Computed values

PET-OMat-S (machine-learned potential) gives Ti2Pb3C3Sn2 (P3m1) a frequency of the lowest Γ-point optical mode (negative values denote imaginary frequencies) of -40.41 cm^-1. MACE-MPA-0 (machine-learned potential) predicts that InAg<sub>3</sub>O<sub>2</sub> (R-3m, #166) has a frequency of the lowest Γ-point optical mode (negative values denote imaginary frequencies) of 25.62 cm^-1. DFT (PBEsol) predicts that Mg<sub>2</sub>AsI (R3m, #160) has a frequency of the lowest Γ-point optical mode (negative values denote imaginary frequencies) of 39.83 cm^-1. MACE-MPA-0 (machine-learned potential) predicts that indium(II) sulfide (I4/mcm, #140) has a frequency of the lowest Γ-point optical mode (negative values denote imaginary frequencies) of -32.11 cm^-1. rVV10 predicts that a free-standing 2D crystal of GeSb<sub>2</sub>Se<sub>2</sub>Te<sub>2</sub> (uniaxial strain ε<sub>xx</sub> = -1.5%, x ∥ shortest lattice vector) has a frequency of the lowest Γ-point optical mode (negative values denote imaginary frequencies) of 28.03 cm^-1. DFT (PBE) predicts that K3Au3Sb2 (R-3m) has a frequency of the lowest Γ-point optical mode (negative values denote imaginary frequencies) of 27.71 cm^-1. MACE-MPA-0 (machine-learned potential) gives NaBi<sub>3</sub> (Pm-3m, #221) a frequency of the lowest Γ-point optical mode (negative values denote imaginary frequencies) of 21.64 cm^-1. DFT (r2SCAN) predicts that soda niter (NaNO<sub>3</sub>) has a frequency of the lowest Γ-point optical mode (negative values denote imaginary frequencies) of 64.27 cm^-1, an average electronic part of the relative permittivity of 2.208, an orientationally averaged refractive index in the long-wavelength limit of 1.486 and a birefringence Δn (n<sub>e</sub> − n<sub>o</sub>) of -0.219. As measured, it has a refractive index of 1.5 (nitratine, at 589 nm, mean refractive index) and a size of the birefringence of 0.25 (single crystal, green light, optically negative). DFT (PBE) predicts that hcp elemental rubidium has a frequency of the lowest Γ-point optical mode (negative values denote imaginary frequencies) of 17.99 cm^-1. PET-MAD-S 1.6 (machine-learned potential) predicts that InGaAlN<sub>3</sub> (P3m1, #156) has a frequency of the lowest Γ-point optical mode (negative values denote imaginary frequencies) of 59.32 cm^-1. DFT (PBEsol) predicts that CdMnS2 (Cm) has a frequency of the lowest Γ-point optical mode (negative values denote imaginary frequencies) of 45.34 cm^-1. DFT (PBE) predicts that a free-standing 2D crystal of InSbSeTe<sub>2</sub> (fixed BiSbSeTe<sub>2</sub> cell) has a frequency of the lowest Γ-point optical mode (negative values denote imaginary frequencies) of 30.36 cm^-1. DFT (PBEsol) predicts that δ′-niobium(III) nitride (P6<sub>3</sub>/mmc, #194) (biaxially strained by +1% in the (0001) plane) has a frequency of the lowest Γ-point optical mode (negative values denote imaginary frequencies) of 165.6 cm^-1. DFT-LDA predicts that BaMg<sub>2</sub>Bi<sub>2</sub> (P-3m1, #164) ([0001] axis strained uniaxially by +2.4%) has a frequency of the lowest Γ-point optical mode (negative values denote imaginary frequencies) of 51.47 cm^-1. revPBE gives Hf<sub>2</sub>Au (I4/mmm, #139) (biaxially strained by +3% in the (001) plane) a frequency of the lowest Γ-point optical mode (negative values denote imaginary frequencies) of 81.55 cm^-1. DFT (PBE) gives ordered Ge<sub>0.75</sub>Si<sub>0.25</sub>O<sub>2</sub> (Cmmm, #65) a frequency of the lowest Γ-point optical mode (negative values denote imaginary frequencies) of 168.9 cm^-1, an average electronic part of the relative permittivity of 4.226 and an orientationally averaged refractive index in the long-wavelength limit of 2.056. PET-MAD-S 1.6 (machine-learned potential) gives MgCd3S3Se (Pm) a frequency of the lowest Γ-point optical mode (negative values denote imaginary frequencies) of 39.42 cm^-1. DFT (PBEsol) gives ordered Sc<sub>0.5</sub>In<sub>0.5</sub>N (R-3m, #166) (biaxially strained by -1.2% in the (0001) plane) a frequency of the lowest Γ-point optical mode (negative values denote imaginary frequencies) of 137.2 cm^-1. DFT (PBE) gives hafnium(IV) carbide (P6<sub>3</sub>mc, #186) (biaxially strained by -1.5% in the (0001) plane, cell otherwise fixed) a frequency of the lowest Γ-point optical mode (negative values denote imaginary frequencies) of 68.98 cm^-1. MACE-MPA-0+D3(BJ) (machine-learned potential) predicts that In2Ge4O11 (P-1) has a frequency of the lowest Γ-point optical mode (negative values denote imaginary frequencies) of -187.8 cm^-1. DFT (PBE) predicts that Li<sub>2</sub>TaPO<sub>6</sub> (R3, #146) has a frequency of the lowest Γ-point optical mode (negative values denote imaginary frequencies) of 172.4 cm^-1. DFT-LDA gives In<sub>2</sub>GaP<sub>3</sub> (I-4m2, #119) a frequency of the lowest Γ-point optical mode (negative values denote imaginary frequencies) of 62.92 cm^-1. MACE-MPA-0 (machine-learned potential) gives Sr<sub>2</sub>HfZrO<sub>6</sub> (Fm-3m, #225) a frequency of the lowest Γ-point optical mode (negative values denote imaginary frequencies) of -171.4 cm^-1. DFT (PBEsol) predicts that a free-standing 2D crystal of ZrPtS<sub>2</sub>Se<sub>2</sub> (biaxial in-plane strain ε = +1.5%) has a frequency of the lowest Γ-point optical mode (negative values denote imaginary frequencies) of 71.84 cm^-1.